Simulation summary

compound  system  functional  remark  result
aqueous cleavage of the Si-O bond of Si(OSi(OH)3)2F-OSi(OH)3 (a cluster model of SiO2) by HF2⁻  3 additional explicit water molecules, 1 M etchant, associative mechanism  ωB97M-V/C-PCM//B3LYP-D4  this method missed its lab check  overall free-energy barrier ΔG‡ (25 °C, largest climb from the reactants or any earlier minimum) 58.0 kJ/mol; log10 k (Eyring, per bond, k in s⁻¹, 25 °C, 1 M etchant) 2.6
aqueous Si–N cleavage of the Si(NHSiH3)2(NH2)-NHSiH3 cluster model of SiN_x with water as the reactant and H3PO4 as the promoter  3 additional explicit water molecules, 1 M etchant, associative mechanism  PBE0-D3(BJ)/SMD//B3LYP-D4  this method missed its lab check; probably overstates the barrier, as another protonated group would leave first; another path, with a much lower barrier, may be taken instead; ωB97M-V's Si-N barriers are far below those from measured etch rates  overall free-energy barrier ΔG‡ (25 °C, largest climb from the reactants or any earlier minimum, even an off-pathway one) 55.5 kJ/mol; log10 k (Eyring, per bond, k in s⁻¹, 25 °C, 1 M etchant) 3.1
In–P bond cleavage in InCl2(H2O)-PH2 (a cluster model of InP) by OH⁻ in aqueous solution  3 more waters included explicitly, 1 mol dm⁻³ etchant, proceeds by hydrolysis  LC-ωPBE-D3(BJ)/SMD//B3LYP-D4  this method missed its lab check; the metal has fewer neighbors than in many solids, so may react far more easily than its film; the metal may hold too few waters; ωB97M-V's barriers on metals are below measured ones  overall free-energy barrier ΔG‡ (25 °C, largest climb from the reactants or any earlier minimum) 90.9 kJ/mol; log10 k (Eyring, per bond, k in s⁻¹, 25 °C, 1 M etchant) -3.1
HCl-mediated Si–N bond cleavage in the SiF3-N(SiH3)2 cluster model of SiN_x in water  with 3 extra waters treated explicitly, 1 mol L⁻¹ preassembled etchant, via an associative path other than the lowest path identified  PBE0-D3(BJ)/SMD//B3LYP-D4  this method missed its lab check; ωB97M-V's Si-N barriers are far below those from measured etch rates  overall free-energy barrier ΔG‡ (25 °C, largest climb from the reactants or any earlier minimum) 56.4 kJ/mol
aqueous cleavage of the Si-H bond of Si(SiH3)(NH2)(OH)-H (a cluster model of silicon with nitrogen) by F⁻  3 additional explicit water molecules, 1 M etchant, associative pathway, not the lowest path found  ωB97M-V/SMD//B3LYP-D4  this method missed its lab check  overall free-energy barrier ΔG‡ (25 °C, largest climb from the reactants or any earlier minimum) 86.5 kJ/mol
Si–H oxidation in SiH2(SiH3)–H (Si cluster model) by CH3CO3H(aq)  3 extra explicit H2O, [etchant] = 1 M, multistep oxidation pathway  DLPNO-CCSD(T)/CBS//B3LYP-D4 plus ωB97M-V/SMD solvation  this method missed its lab check  overall free-energy barrier ΔG‡ (25 °C, largest climb from the reactants or any earlier minimum) 145.8 kJ/mol; log10 k (Eyring, per bond, k in s⁻¹, 25 °C, 1 M etchant) -12.8
HO2⁻-mediated Si–H bond oxidation of the Si model cluster SiH(SiH3)2–H in water  1 further explicit water, etchant at 1 mol/L, multistep oxidation  PBE0-D3(BJ)/SMD//B3LYP-D4  this method missed its lab check; with so few waters the separated reactants lie too high, so the etchant seems too reactive  overall free-energy barrier ΔG‡ (25 °C, largest climb from the reactants or any earlier minimum) 55.4 kJ/mol; log10 k (Eyring, per bond, k in s⁻¹, 25 °C, 1 M etchant) 3.1
aqueous cleavage of the Si-O bond of Si(OH)3-OCH3 (a cluster model of deposited SiO2) by HF with H3O⁺  associative route in 1 M pre-associated etchant with 3 extra explicit solvent waters  LC-ωPBE-D3(BJ)/SMD//B3LYP-D4  this method missed its lab check  overall free-energy barrier ΔG‡ (25 °C, largest climb from the reactants or any earlier minimum) 60.3 kJ/mol; log10 of the per-bond transition state theory rate in s⁻¹ at 25 °C with 1 M preformed etchant complex 2.2
B–O bond rupture in the monoanion [B(OH)3-OH]⁻ on reaction with HF in aqueous medium  with 3 extra water molecules treated explicitly, 1 mol L⁻¹ etchant, via a dissociative pathway  DLPNO-CCSD(T)/CBS//B3LYP-D4 plus ωB97M-V/SMD solvation  this method missed its lab check  overall free-energy barrier ΔG‡ (25 °C, largest climb from the reactants or any earlier minimum) 27.0 kJ/mol; log10 k (Eyring, per bond, k in s⁻¹, 25 °C, 1 M etchant) 8.1
the aqueous cleavage of the Si-O bond of Si(OSiH3)(OH)2-OSiH3 (a cluster model of SiO2) by HF  3 further explicit waters, etchant at 1 mol/L, associative path  DLPNO-CCSD(T)/CBS//B3LYP-D4 plus ωB97M-V/SMD solvation  this method missed its lab check  overall free-energy barrier ΔG‡ (25 °C, largest climb from the reactants or any earlier minimum) 67.6 kJ/mol; log10 k (Eyring, per bond, k in s⁻¹, 25 °C, 1 M etchant) 1.0
the aqueous cleavage of the Si-Si bond of SiH(SiH3)(OH)-SiH3 (a cluster model of silicon) by HF  3 further explicit waters, etchant at 1 mol/L, an alternative to the lowest path found, associative path  r²SCAN-D4/SMD//B3LYP-D4  this method missed its lab check  overall free-energy barrier ΔG‡ (25 °C, largest climb from the reactants or any earlier minimum) 86.5 kJ/mol
cleavage of the Si–Si bond in the Si cluster model Si(OH)3-SiH3 by aqueous F⁻  6 additional explicit water molecules, 1 M etchant, associative mechanism  ωB97M-V/C-PCM//B3LYP-D4  this method missed its lab check  overall free-energy barrier ΔG‡ (25 °C, largest climb from the reactants or any earlier minimum) 39.6 kJ/mol; log10 k (Eyring, per bond, k in s⁻¹, 25 °C, 1 M etchant) 5.9